Calculations on a (0001) film of BaSn$_3$ (about 8 Å thick, with Ge for the outermost Sn) with LDA (remark: doubtful) yield a work function φ of 3.07 eV.
Calculations on a neutral Si vacancy (site 3 of 5) in Sn5Ge2Si5 (P3m1) (36-atom cell, from the pure elements) with HSE (remark: doubtful: it includes the strain energy of another functional's geometry) yield an energy of formation of 2.25 eV.
With LDA, we obtain for a (010)-oriented Mg$_2$SSe surface (Pmmn, No. 59) (5.3 Å film) a VBM depth below vacuum of 5.43 eV.
Calculations on a sheet of W$_2$SeTe$_3$ (P2/m, No. 10) (2 layers) with r²SCAN yield an electron affinity χ of 3.53 eV.
Calculations on SnSi$_5$CGe$_5$ (Pmm2, No. 25) with HSEsol yield an electronic density of states near the Fermi level (within about 0.4 eV) of 0.069 states/eV per atom.
Calculations on a neutral Xe interstitial in Yb2Sn (P63/mmc) (36-atom cell) with r²SCAN yield a maximum atomic displacement in the host lattice of 2.740 Å.
With GGA-PBEsol, we obtain for a (010)-oriented TiGa$_2$F$_8$ surface (C2/m, No. 12) (3.4 Å film) a VBM depth below vacuum of 7.57 eV.
With MACE-MPA-0 (machine-learned potential), we obtain for a (001)-oriented RhCo surface (C2/m, No. 12) (17.3 Å film) an E$_{surf}$ of 2.29 J/m².